First-principles data

Calculations on the (010) surface of IrAl3 (space group Cmcm) (9.5 Å film) with HSE12s yield a D(E) averaged from about 0.2 eV below to about 0.2 eV above EF of 0.297 states/eV per atom.
Calculations on Sc substituting for Ag in AgAlTe2 (space group I-42d) (1 in 10) with r2SCAN+D3(BJ)-ATM yield a ΔE_sub of 0.22 eV.
Calculations on W substituting for Mg in karrooite (MgTi2O5) (space group Cmcm) (1 in 6) with r2SCAN+D3(BJ)-ATM yield a ΔE_sub of 5.09 eV.
With r2SCAN+rVV10, we obtain for the AgO2Rb (100) surface (space group Cmcm) (7.0 Å film) a valence band maximum below the vacuum level of 4.11 eV.
With HSE06 hybrid DFT, we obtain for a neutral As-on-Mn antisite in H2MnAsO5 (space group C2/c) (36-atom cell, from the pure elements) (remark: not the ground state) a formation energy of 3.87 eV.
Calculations on PdAu6 (space group P4/mmm) with DFT (PBEsol) yield a D(E) averaged from about 0.4 eV below to about 0.4 eV above EF of 0.292 states/eV per atom.
Calculations on a neutral nickel vacancy defect (Vac_Ni) (site 2 of 3) in Fe4Ni3Pt (space group P4/mmm) (32-atom cell, from the pure elements) with PET-OMat-S (machine-learned potential) yield a formation energy of 1.68 eV.
With DFT-LDA, we obtain for the LaN2V (10-10) surface (space group P3_121) (16.0 Å film) a computed bandgap of 0.00 eV.
With DFT (PBEsol), we obtain for the PtRhScY (110) surface (space group P4mm) (7.0 Å film) a work function Φ of 3.71 eV.
Calculations on a neutral Ag vacancy (site 2 of 9) in Ag9Cu3Sn4 (space group Pm) (32-atom cell) with DFT-LDA (remark: doubtful: the k-mesh, or the interpolation on it, may be too coarse) yield a D(E) averaged from about 0.4 eV below to about 0.4 eV above EF of 0.303 states/eV per atom.
Calculations on a neutral molybdenum vacancy defect (Vac_Mo) (site 3 of 4) in CMo4N7Zr4 (space group Pm) (32-atom cell, from the pure elements) with HSE06 hybrid DFT (remark: doubtful: it includes the strain energy of another functional's geometry) yield a formation energy of 1.07 eV.
Calculations on a (001) film of BiIrO4 (about 7 Å thick (on the ordered crystal's own axes), with Sb for the outermost Bi) with r2SCAN meta-GGA (remark: doubtful) yield a net magnetization of 0.01 μ_B/atom.
With HSE06 hybrid DFT, we obtain for a neutral Se vacancy in In4Sb3Se (space group I-42m) (32-atom cell, from the pure elements) (remark: doubtful: it includes the strain energy of another functional's geometry) a formation energy of 1.00 eV.
With DFT (PBEsol), we obtain for the (001) surface plane of SZO (SrZrO3) (space group C2/c) (8.3 Å film) a conduction band minimum below the vacuum level of 2.29 eV.
Calculations on the Mo5Nb6Pt (001) surface (space group Immm) (13.5 Å film) with r2SCAN meta-GGA yield a mean distance to the closest neighbouring atom of 2.728 Å, a height difference between the highest and lowest nuclei in the film of 11.31 Å and a separation of the closest pair of atoms of 2.663 Å.
With optB88-vdW, we obtain for Sc4IrNiCu2 (space group R-3m) a D(E) averaged from about 0.4 eV below to about 0.4 eV above EF of 0.689 states/eV per atom.
Calculations on the LiC2HO2 (010) surface (space group P-1) (9.4 Å film) with r2SCAN meta-GGA yield a height difference between the highest and lowest nuclei in the film of 7.737 Å and a separation of the closest pair of atoms of 1.084 Å.
Calculations on CuInSeSnTe3 (space group P1) with r2SCAN meta-GGA yield a formation energy per atom of -0.33 eV per atom.
Calculations on a (100) film of As2AuPdSr (about 9 Å thick (on the ordered crystal's own axes), with Cu for the outermost Au) with DFT (PBEsol) yield a D(E) averaged from about 0.2 eV below to about 0.2 eV above EF of 0.405 states/eV per atom.
Calculations on a neutral H interstitial in Ca6MoO8 (space group Fm-3m) (30-atom cell, from the pure elements) with r2SCAN meta-GGA yield a formation energy of 0.56 eV.
Calculations on As2Ca3P (space group P-62m) with MACE-MPA-0 (machine-learned potential) yield a shear modulus (VRH average) of 30.67 GPa, an isotropic Young's modulus in the Voigt–Reuss–Hill (VRH) scheme of 76.31 GPa, an elastic modulus C11 of 93.64 GPa, an elastic modulus C12 of 38.42 GPa, an elastic modulus C13 of 20.06 GPa and an elastic modulus C33 of 103.2 GPa.
Calculations on a neutral platinum vacancy defect (Vac_Pt) (site 4 of 4) in Pt9Sc2Zn (space group P4/mmm) (24-atom cell) with HSE06 hybrid DFT yield a D(E) averaged from about 0.4 eV below to about 0.4 eV above EF of 0.520 states/eV per atom.
Calculations on Th2PAsO (space group P2/m) with DFT (PBEsol) yield a shear modulus (VRH average) of 22.35 GPa, an isotropic Young's modulus in the Voigt–Reuss–Hill (VRH) scheme of 62.11 GPa, a Γ-point frequency of the computational cell's topmost phonon branch of 394.3 cm-1, a Poisson's ratio from the Hill-averaged bulk and shear moduli of 0.390, a polycrystalline longitudinal elastic wave velocity vl of 3.786 km/s and a polycrystalline transverse sound velocity of 1.610 km/s.
With DFT-LDA, we obtain for a (100) film of Co2MoPt (about 7 Å thick, with Ir for the outermost Co) a net magnetization of 0.22 μ_B/atom.
With DFT (PBEsol), we obtain for the CoFePt2 (010) surface (space group Cm) (6.7 Å film) a D(E) averaged from about 0.2 eV below to about 0.2 eV above EF of 0.998 states/eV per atom, a spin polarization near the Fermi level of -51.69 % and a maximum atom-resolved spin moment of 3.112 μB.
Calculations on a neutral rhodium vacancy defect (Vac_Rh) in Rh4Si3Sr (space group P4/mmm) (32-atom cell) with DFT (PBEsol) yield a D(E) averaged from about 0.4 eV below to about 0.4 eV above EF of 0.396 states/eV per atom.
Calculations on the (010) surface of Ba2Se3 (space group P-1) (4.9 Å film) with DFT (PBEsol) yield a computed bandgap of 2.01 eV.
Calculations on Al4CoPt3 (space group R3) with r2SCAN meta-GGA yield a cell volume per atom of 13.9 Å³/atom.
With r2SCAN+rVV10, we obtain for As2GeTe4 (space group R-3m) a length of lattice vector a of 4.085 Å and a c lattice constant of 40.28 Å. When it is measured, a = 4.083, c = 40.38 Å (trigonal).
Calculations on a (101) film of Hf3Zn2In (about 12 Å thick ({301} on the underlying tetragonal axes), with Al for the outermost Zn) with HSE06 hybrid DFT yield a work function Φ of 3.99 eV.
Calculations on a phosphorus substitutional on nitrogen (P_N) in dicalcium nitride (Ca2N) (space group R-3m) (1 in 16) with HSE12 yield a D(E) averaged from about 0.4 eV below to about 0.4 eV above EF of 0.211 states/eV per atom.
Calculations on a neutral Co-on-Ni antisite in TiCo2NiSi2 (space group P21/m) (24-atom cell, from the pure elements) with DFT (PBEsol) yield a formation energy of 0.05 eV.